First-principles data

At the GGA-PBEsol level, HfVGa in Imma shows a longitudinal wave velocity of the polycrystalline aggregate of 5.004 km/s, a transverse wave speed c_T in a polycrystalline solid of 2.809 km/s and a θ_D^el of 369.0 K.
At the GGA-PBEsol level, In4AlGaAs4Sb2 in P1 (remark: doubtful: it relaxed to a cell whose proportions differ from the given one's by over 8%) shows a longitudinal wave velocity of the polycrystalline aggregate of 4.099 km/s, a transverse wave speed c_T in a polycrystalline solid of 2.248 km/s and a θ_D^el of 245.2 K.
At the GGA-PBEsol level, Pd3Pt5In4 in P-1 shows a longitudinal wave velocity of the polycrystalline aggregate of 4.215 km/s, a transverse wave speed c_T in a polycrystalline solid of 2.005 km/s and a θ_D^el of 264.9 K.
At the GGA-PBEsol level, PtSnSb in Pmn21 shows a longitudinal wave velocity of the polycrystalline aggregate of 3.794 km/s, a transverse wave speed c_T in a polycrystalline solid of 1.818 km/s and a θ_D^el of 213.6 K.
At the SG4 level, Ca6Si2O in Fm-3m shows a longitudinal wave velocity of the polycrystalline aggregate of 6.458 km/s, a transverse wave speed c_T in a polycrystalline solid of 4.104 km/s and a θ_D^el of 467.7 K.
At the SevenNet-l3i5 (machine-learned potential) level, La3GaO in Pm-3m shows a longitudinal wave velocity of the polycrystalline aggregate of 3.636 km/s, a transverse wave speed c_T in a polycrystalline solid of 1.689 km/s and a θ_D^el of 191.8 K.
At the PBEsol+U+D3(BJ)-ATM level, BeMgZn2Te4 in P-42m shows a longitudinal wave velocity of the polycrystalline aggregate of 3.928 km/s, a transverse wave speed c_T in a polycrystalline solid of 2.027 km/s and a θ_D^el of 225.7 K.
At the GGA-PBEsol level, SrAgSn in Imm2 shows a longitudinal wave velocity of the polycrystalline aggregate of 3.664 km/s, a transverse wave speed c_T in a polycrystalline solid of 2.108 km/s and a θ_D^el of 234.9 K.
At the GGA-PBEsol level, ZnCd2Al2Se6 in P1 shows a longitudinal wave velocity of the polycrystalline aggregate of 3.565 km/s, a transverse wave speed c_T in a polycrystalline solid of 1.914 km/s and a θ_D^el of 215.5 K.
At the GGA-PBEsol level, Zr4BiAs3Se4 in Cm shows a longitudinal wave velocity of the polycrystalline aggregate of 4.920 km/s, a transverse wave speed c_T in a polycrystalline solid of 2.875 km/s and a θ_D^el of 344.9 K.
According to PET-OMat-S (machine-learned potential), HfAuCoZn in F-43m (remark: not the ground state) has a longitudinal wave velocity of the polycrystalline aggregate of 3.613 km/s, a transverse wave speed c_T in a polycrystalline solid of 1.266 km/s and a θ_D^el of 169.9 K.
At the GGA-PBEsol level, In2P2S2TeSe5 in P1 shows a longitudinal wave velocity of the polycrystalline aggregate of 2.782 km/s, a transverse wave speed c_T in a polycrystalline solid of 1.561 km/s and a θ_D^el of 171.8 K.
According to r²SCAN, In4As3Bi in P-43m has a longitudinal wave velocity of the polycrystalline aggregate of 3.725 km/s, a transverse wave speed c_T in a polycrystalline solid of 2.021 km/s and a θ_D^el of 214.1 K.
At the GGA-PBEsol level, Sr3Be3Sb2AsH3 in R3 shows a longitudinal wave velocity of the polycrystalline aggregate of 4.910 km/s, a transverse wave speed c_T in a polycrystalline solid of 3.059 km/s and a θ_D^el of 386.4 K.
According to PET-OMat-S (machine-learned potential), CaYZn4 in F-43m has a longitudinal wave velocity of the polycrystalline aggregate of 4.173 km/s, a transverse wave speed c_T in a polycrystalline solid of 2.308 km/s and a θ_D^el of 283.5 K.
At the GGA-PBEsol level, MgCdZn4Se2Te4 in C222 shows a longitudinal wave velocity of the polycrystalline aggregate of 3.759 km/s, a transverse wave speed c_T in a polycrystalline solid of 1.905 km/s and a θ_D^el of 210.0 K.
At the GGA-PBEsol level, VRuAgAu in Pmmm shows a longitudinal wave velocity of the polycrystalline aggregate of 4.890 km/s, a transverse wave speed c_T in a polycrystalline solid of 2.475 km/s and a θ_D^el of 335.6 K.
According to PET-OMat-S (machine-learned potential), InGa2AlSb4 in Amm2 has a longitudinal wave velocity of the polycrystalline aggregate of 3.867 km/s, a transverse wave speed c_T in a polycrystalline solid of 2.193 km/s and a θ_D^el of 229.4 K.
According to GGA-PBEsol, Sc2GaZr3N6 in C2/m has a longitudinal wave velocity of the polycrystalline aggregate of 8.304 km/s, a transverse wave speed c_T in a polycrystalline solid of 4.914 km/s and a θ_D^el of 722.0 K.
According to GGA-PBEsol, MnNiGa in I4mm has a longitudinal wave velocity of the polycrystalline aggregate of 5.381 km/s, a transverse wave speed c_T in a polycrystalline solid of 2.832 km/s and a θ_D^el of 413.3 K.
At the SevenNet-0 (machine-learned potential) level, Rb2NaIrO6 in Fm-3m shows a longitudinal wave velocity of the polycrystalline aggregate of 3.479 km/s, a transverse wave speed c_T in a polycrystalline solid of 1.846 km/s and a θ_D^el of 245.0 K.
At the GGA-PBEsol level, Ga2AlPAs2 in Imm2 shows a longitudinal wave velocity of the polycrystalline aggregate of 5.527 km/s, a transverse wave speed c_T in a polycrystalline solid of 3.177 km/s and a θ_D^el of 375.7 K.
At the GGA-PBEsol level, InAl2GaAs2Sb2 in Pm shows a longitudinal wave velocity of the polycrystalline aggregate of 4.443 km/s, a transverse wave speed c_T in a polycrystalline solid of 2.454 km/s and a θ_D^el of 271.3 K.
At the HISS level, Rb2SiGeH6 in Pm shows a longitudinal wave velocity of the polycrystalline aggregate of 2.840 km/s, a transverse wave speed c_T in a polycrystalline solid of 1.642 km/s and a θ_D^el of 204.4 K.